Computed values

| Compound | Symmetry | Case | Method | Remark | Result |
|---|---|---|---|---|---|
| diamond cubic Si | Fd-3m | Bi on Si's site next to interstitial N, net spin 0 μB at charge +2 and 1 μB at charge +1 | DFT-r2SCAN | one charge would lose its carrier to a band; this method missed its lab check | E(2+/+) - E<sub>VBM</sub> -0.09 eV; E<sub>CBM</sub> - E(2+/+) 0.87 eV |
| adatom of vanadium on free-standing monolayer 2H-WS2 | - | - | r2SCAN+rVV10 | such values missed their lab check | E(2+/+) - E<sub>VBM</sub> -0.38 eV; E<sub>CBM</sub> - E(2+/+) 2.36 eV; vacuum-aligned ε(+2/+1) -6.34 eV; E(+/0) - E<sub>VBM</sub> 0.98 eV; E<sub>CBM</sub> - E(+/0) 0.99 eV; vacuum-aligned ε(+1/0) -4.97 eV |
| cubic zinc telluride | - | H<sub>i</sub>, net spin 1 μB at charge 0 and 0 μB at charge -1 | DD-r2SCAN | one charge is never the lowest (negative U) | E(0/-) - E<sub>VBM</sub> 0.75 eV; E<sub>CBM</sub> - E(0/-) 1.75 eV |
| an extra Co atom in hydrogenated amorphous carbon (a-C:H) with 36% H | - | mean over cells' lowest sites | PBEsol on r2SCAN geometries | not checked against measurements; the glass is a bond-switching model; charge or spin leaves the guest in some cells; this method may prefer other sites | E(+/0) - E<sub>VBM</sub> 0.41 eV |